{"compound": "monoclinic PdPt3Ni6", "space_group": "Pm", "method": "EAM (force field)", "aggregate shear-wave velocity VS [km s⁻¹]": 1.942, "Debye temperature from elastic constants [K]": 283.0}
{"compound": "monoclinic TaNbCr2Mo8", "space_group": "C2/m", "method": "PET-OMat-S (machine-learned potential)", "aggregate shear-wave velocity VS [km s⁻¹]": 3.064, "Debye temperature from elastic constants [K]": 409.6}
{"compound": "trigonal Nb12Ga6B5C", "space_group": "P-31m", "method": "SevenNet-l3i5 (machine-learned potential)", "aggregate shear-wave velocity VS [km s⁻¹]": 2.883, "Debye temperature from elastic constants [K]": 388.5}
{"compound": "La4RuCu2Au", "space_group": "Pmm2", "method": "r²SCAN", "aggregate shear-wave velocity VS [km s⁻¹]": 1.449, "Debye temperature from elastic constants [K]": 165.2}